First-principles data

Within HSE06 on r²SCAN geometries, a Ga atom (bonded to 4 O; to 5 O without the defect; 2.42 Å from the defect) at an O vacancy holding two H (charge +2; as one H on metal and a hydroxyl; the missing O was bonded to 1 Ga and 3 Zn; nearest metals Zn at 1.8 Å, Zn at 1.9 Å, Zn at 2.1 Å, Ga at 2.4 Å and In at 3.4 Å) in amorphous In-Ga-Zn-O (In:Ga:Zn = 1:2:1) (remark: such values missed their lab check; a learned potential made the glass) is found to have a C_Q(⁷¹Ga) of 28.7 MHz.

Within transition-state theory with Eckart tunneling on PW6B95-D3(BJ)//ωB97X-D3(BJ), the exchange reaction SiHCl3(g) + Zn(C2H5)2(g) → SiHCl2CH2CH3(g) + Zn(C2H5)Cl(g) (remark: not checked against measurements) is found to have a log10 of the high-pressure-limit rate constant (cm³ molecule⁻¹ s⁻¹) at 100 °C of -24.2, a log10 of the high-pressure-limit rate constant (cm³ molecule⁻¹ s⁻¹) at 200 °C of -22.4, a log10 of the high-pressure-limit rate constant (cm³ molecule⁻¹ s⁻¹) at 300 °C of -21.2 and a log10 of the high-pressure-limit rate constant (cm³ molecule⁻¹ s⁻¹) at 400 °C of -20.3.

RhB in P63/mmc, hexagonal was studied in optB88-vdW//rev-vdW-DF2 (remark: not checked against measurements), where its E_form equals -0.34 eV per atom.

gaseous AsBr2 (name: arsenic dibromide) was studied in ωB97M-V//ωB97X-D3(BJ) (remark: not checked against measurements; a ground state's spin is unsure), where its AEA equals 1.91 eV and its vertical electron detachment energy of the anion equals 2.03 eV.

Within HSE06-D3(BJ)//r²SCAN+rVV10, the etch step (*Si)2(*SiH)SiBr + HCl(g) → (*Si)2SiBrCl + *SiH2 (HCl breaking the Si-Si dimer bond) on Si(100)-(2×1), with one H on each dimer atom (1.18 nm² cell) (remark: not checked against measurements) is found to have an E_rxn (product minus isolated reactants) of -0.65 eV.

Within PBEsol on rescaled r²SCAN geometries, B_i in OsAl in Pm-3m, cubic (most stable site, B next to 2 Al and 4 Os, B taken from B2H6 with release of H2) (remark: not checked against measurements) is found to have a dissolution energy neglecting zero-point vibrations of 1.11 eV and a zero-point-corrected dissolution energy (zero-point term from r²SCAN) of 0.82 eV.

the gas-phase dissociative ionization e⁻ + YMeCl2 → YCl2⁺ + CH3 + 2 e⁻ was studied in ωB97M-V//ωB97X-D3(BJ) (remark: not checked against measurements), where its thermochemical threshold at 0 K equals 9.53 eV.

Within rev-vdW-DF2, *SiClF2 → *SiF2 + *Cl on NbSi2(10-12) (Si-terminated) (remark: this method missed its lab check) is found to have an E_a from the adsorbed reactant of 0.15 eV.